Computed values

[r2SCAN] Cu2Pd4Zn [P1]: mean Bader atomic volume of palladium = 16.0 Å3, mean Bader atomic volume of copper = 11.0 Å3, mean Bader atomic volume of zinc = 11.2 Å3